According to harmonic transition-state theory on optB88-vdW//rev-vdW-DF2, the elementary step CH3OH* → CH3O* + H* on CH2CHCH2-covered Ir(211) with 1.8 preadsorbed CH2CHCH2 per nm² (slab area 1.09 × 10⁻¹⁴ cm² per cell) (remark: the same calculation in rev-vdW-DF2 missed its lab check on clean surfaces' barriers) has a log10 of the rate constant of the forward reaction in s⁻¹ at 200 °C of 9.7, a log10 of the rate constant of the forward reaction in s⁻¹ at 300 °C of 10.2, a log10 of the rate constant of the forward reaction in s⁻¹ at 400 °C of 10.6 and a log10 k_b (s⁻¹ per site, unit coverages) at 300 °C of 2.9. According to harmonic transition-state theory on rev-vdW-DF2, the elementary step [CH3][N]1[Si]2[N]([CH3])[C]12[CH3]* → cyclo[C(CH3)N(CH3)SiN(CH3)]* on the Ru(10-11) surface (remark: this method missed its lab check on barriers; a bond is so stretched that an adsorbate may be little more than its pieces; further bonds break past the saddle) has a log10 of the rate constant of the forward reaction in s⁻¹ at 200 °C of 11.4, a log10 of the rate constant of the forward reaction in s⁻¹ at 300 °C of 11.7 and a log10 of the rate constant of the forward reaction in s⁻¹ at 400 °C of 11.9.